First-principles data

RhVO4 (Cmcm, no. 63) / r²SCAN / elastic modulus c11: 237 GPa / elastic modulus c12: 89.0 GPa / elastic modulus c13: 89.8 GPa / elastic modulus c22: 129 GPa / elastic modulus c23: 52.6 GPa / elastic modulus c33: 188 GPa